Si(100)-(2×1), with one H on each dimer atom versus amorphous Si3N4 with 4.3 NH2 and 4.3 NH per nm², initial uptake of SiH2I2 with no inhibitor, precursor at 10 Pa
functional: transition-state theory on optB88-vdW//r2SCAN+rVV10 (no better than guessing on published processes)
remark: r2SCAN+rVV10 missed its lab check on sticking probabilities; first steps on ideal surfaces, not a film's selectivity; one patch of a glass that a learned potential made; the limits are for a further step that takes 1 s or no time; the slab has a lower form; this approach missed its lab check on selectivity; uptake on H-terminated Si is rough
lower bound on log10 of the uptake rate on hydrogen-terminated silicon relative to Si₃N₄ at 250 °C: -13.7
lower bound on log10 of the uptake rate on hydrogen-terminated silicon relative to Si₃N₄ at 400 °C: -10.2
lower bound on log10 of the uptake rate on hydrogen-terminated silicon relative to Si₃N₄ at 550 °C: -8.0
upper bound of log₁₀ of the uptake rate on hydrogen-terminated silicon relative to Si₃N₄ at 250 °C: -11.7
upper bound of log₁₀ of the uptake rate on hydrogen-terminated silicon relative to Si₃N₄ at 400 °C: -8.6
upper bound of log₁₀ of the uptake rate on hydrogen-terminated silicon relative to Si₃N₄ at 550 °C: -6.6